Calculated properties

formula	system	theory	remark	¹⁸¹Ta anisotropic hyperfine parameter b (A∥ = a + 2b) [MHz]
monoclinic ZrO2	Ta–Ca defect pair (Ta_{Zr}–Ca_{Zr}), charge -2, spin 1/2, about C1 symmetry, nucleus: Ta with 7 O at 1.97 to 2.25 Å, part of the defect and with the most spin	PBEsol on HSE06 geometries	transition-metal guests' couplings missed their lab check; the orbital term is left out, and may be large; the isotropic part lacks core polarization	-51.2